Calculated properties

With N12, we obtain for neutral V$_\text{Sb}$ (next to 3 Pt and 1 Sb) in rhombohedral MnPt$_{3}$Sb$_{8}$ (manganese platinum antimonide) [R$\bar{3}$] (24-atom supercell, referenced to the pure elements) (remark: not the ground state; doubtful: it includes the strain energy of another functional's geometry) an energy of formation of 2.7 eV.

Calculations on neutral V$_\text{Sb}$ (site 3 of 3) in monoclinic As$_{4}$Ga$_{7}$Sb$_{3}$ [Cm] (28-atom supercell, referenced to the pure elements) with r2SCAN yield an energy of formation of 3.1 eV.

Calculations on neutral V$_\text{Zr}$ (7-fold site) in monoclinic Zr$_{2}$NiS$_{4}$ (zirconium nickel sulfide) [Cm] (35-atom supercell, referenced to the pure elements) with WC (remark: doubtful: it includes the strain energy of another functional's geometry) yield an energy of formation of 5.9 eV.

Calculations on neutral O$_\text{i}$ in rhombohedral YScO$_{2}$ (yttrium scandium oxide) [R$\bar{3}$m] (28-atom supercell, referenced to the pure elements) with MACE-MPA-0 (machine-learned potential) yield an energy of formation of -6.4 eV.

With PET-MAD-S 1.6 (machine-learned potential), we obtain for neutral V$_\text{C}$ (next to 1 Nb, 1 Ta and 4 Ti) in tetragonal Ti$_{2}$TaNbC$_{4}$ (titanium tantalum niobium carbide) [I4/mmm] (32-atom supercell, referenced to the pure elements) an energy of formation of 1.0 eV.

Calculations on a neutral Pt vacancy in PtNiCuAl3 [P3m1] (36-atom cell, from the pure elements) with PBEsol yield an energy of formation of 2.3 eV.

Calculations on neutral Pd$_\text{Ge}$ in tetragonal La$_{2}$Pd$_{5}$Ge$_{2}$ (lanthanum palladium germanide) [P4/mmm] (36-atom supercell, referenced to the pure elements) with HSE06 (remark: doubtful: it includes the strain energy of another functional's geometry) yield an energy of formation of 0.2 eV.

Calculations on neutral V$_\text{Ga}$ (site 4 of 5) in trigonal In$_{2}$Ga$_{5}$AlP$_{8}$ (indium gallium aluminum phosphide) [P3m1] (48-atom supercell, referenced to the pure elements) with PBEsol (remark: doubtful) yield an energy of formation of 4.2 eV.

With PBEsol, we obtain for neutral V$_\text{Hg}$ (next to 1 S and 3 Se) in trigonal ordered HgS$_{0.5}$Se$_{0.5}$ [P3m1] (36-atom supercell, referenced to the pure elements) an energy of formation of 1.9 eV.

With LDA, we obtain for neutral v$_\text{O}$ (site 1 of 4) in triclinic O$_{7}$P$_{2}$V [P1] (40-atom supercell, referenced to the pure elements) (remark: doubtful: it includes the strain energy of another functional's geometry) an energy of formation of 3.1 eV.

With MACE-MPA-0 (machine-learned potential), we obtain for neutral v$_\text{N}$ (next to 5 Ti and 1 V) in monoclinic C$_{3}$N$_{3}$Ti$_{5}$V [Pm] (24-atom supercell, referenced to the pure elements) an energy of formation of 2.7 eV.

With r2SCAN, we obtain for neutral F$_\text{i}$ in trigonal Rb$_{2}$NaRhBr$_{6}$ (rubidium sodium rhodium bromide) [P$\bar{3}$m1] (30-atom supercell, referenced to the pure elements) an energy of formation of -0.9 eV.

With PBEsol, we obtain for a neutral Hg-on-Pd antisite (11-fold site) in Pd5HgAs [P4/mmm] (28-atom cell, from the pure elements) an energy of formation of 0.7 eV.

Calculations on a neutral Zn vacancy (next to 4 Se) in Mg2Zn2Se3Te [Cm] (32-atom cell, from the pure elements) with r²SCAN+D4 (remark: doubtful: it includes the strain energy of another functional's geometry) yield an energy of formation of 3.9 eV.

Calculations on neutral Mg$_\text{Co}$ in tetragonal magnesium cobalt hydride (32-atom supercell, referenced to the pure elements) with revTPSS (remark: doubtful: it includes the strain energy of another functional's geometry) yield an energy of formation of 3.1 eV.

Calculations on neutral Li$_\text{i}$ in trigonal F$_{2}$K$_{3}$NaO$_{6}$P$_{2}$ [P$\bar{3}$m1] (28-atom supercell, referenced to the pure elements) with r²SCAN+D3(BJ) yield an energy of formation of 2.1 eV.

With PET-MAD-S 1.6 (machine-learned potential), we obtain for neutral H$_\text{i}$ in triclinic Ag$_{2}$SeTe$_{2}$ [P$\bar{1}$] (30-atom supercell, referenced to the pure elements) an energy of formation of 0.6 eV.

With MACE-MPA-0 (machine-learned potential), we obtain for neutral V$_\text{N}$ (6-fold site) in rhombohedral Mg$_{3}$TiTa$_{3}$N$_{8}$ (magnesium titanium tantalum nitride) [R$\bar{3}$m] (30-atom supercell, referenced to the pure elements) an energy of formation of 3.4 eV.

Calculations on neutral N$_\text{i}$ in hexagonal Y$_{4}$GaN$_{3}$ (yttrium gallium nitride) [P6$_{3}$/mmc] (48-atom supercell, referenced to the pure elements) with mBEEF (remark: doubtful: it includes the strain energy of another functional's geometry) yield an energy of formation of 0.1 eV.

With HSE06, we obtain for neutral Cd$_\text{Zn}$ (site 2 of 2) in trigonal CdZn$_{5}$O$_{6}$ (cadmium zinc oxide) [P31m] (36-atom supercell, referenced to the pure elements) (remark: doubtful: it includes the strain energy of another functional's geometry) an energy of formation of 1.2 eV.

Calculations on neutral V$_\text{Rh}$ in tetragonal PdRh$_{2}$Se$_{4}$ (palladium rhodium selenide) [I4$_{1}$/amd] (28-atom supercell, referenced to the pure elements) with PBEsol yield an energy of formation of 2.2 eV.

Calculations on neutral Rb$_\text{Ag}$ in cubic Rb$_{2}$AgCrCl$_{6}$ (rubidium silver chromium chloride) [Fm$\bar{3}$m] (40-atom supercell, referenced to the pure elements) with PET-OMat-S (machine-learned potential) yield an energy of formation of -2.3 eV.

Calculations on neutral Pt$_\text{i}$ in monoclinic ZrPtSe$_{4}$ (zirconium platinum selenide) [C2/m] (36-atom supercell, referenced to the pure elements) with r²SCAN+rVV10 yield an energy of formation of 0.8 eV.

Calculations on neutral V$_\text{Te}$ in triclinic Ga$_{2}$HgSe$_{3}$Te [P1] (35-atom supercell, referenced to the pure elements) with PBEsol yield an energy of formation of 1.6 eV.

With PBEsol, we obtain for a neutral B-on-Ir antisite in HfIr3B4 [P63/m] (32-atom cell, from the pure elements) an energy of formation of 2.8 eV.

With PET-OMat-S (machine-learned potential), we obtain for neutral Ni$_\text{Y}$ in hexagonal Y-Ni-Ga compound YNi$_{2}$Ga [P6$_{3}$/mmc] (32-atom supercell, referenced to the pure elements) an energy of formation of 2.9 eV.

Calculations on neutral Si$_\text{i}$ in tetragonal SnSi$_{13}$ (tin silicide) [I$\bar{4}$m2] (28-site supercell, μ_Sn at the Sn-rich limit) with PBEsol yield an energy of formation of 2.7 eV.

Calculations on neutral V$_\text{W}$ (site 2 of 5) in triclinic Ta$_{2}$W$_{5}$MoN$_{8}$ (tantalum tungsten molybdenum nitride) [P1] (32-atom supercell, referenced to the pure elements) with r²SCAN+SOC (remark: doubtful: it includes the strain energy of another functional's geometry) yield an energy of formation of -2.2 eV.

Calculations on neutral Mo$_\text{Ti}$ in orthorhombic TiMoSi (titanium molybdenum silicide) [Pnma] (24-atom supercell, referenced to the pure elements) with HSE06 (remark: doubtful: it includes the strain energy of another functional's geometry) yield an energy of formation of 1.5 eV.

With PET-OMat-S (machine-learned potential), we obtain for neutral Si$_\text{i}$ in tetragonal LaO$_{8}$Si$_{2}$Ta [I$\bar{4}$] (24-atom supercell, referenced to the pure elements) an energy of formation of 3.9 eV.

Calculations on neutral Zn$_\text{Pt}$ (4-fold site) in tetragonal Ba-Pt-Pd-Zn compound Ba$_{2}$Pt$_{3}$PdZn$_{4}$ [P$\bar{4}$m2] (30-atom supercell, referenced to the pure elements) with PBEsol yield an energy of formation of 1.1 eV.

Calculations on neutral Li$_\text{i}$ in trigonal GeSi$_{11}$ [P31m] (36-site supercell, μ_Si at the Si-rich limit) with r2SCAN yield an energy of formation of 0.3 eV.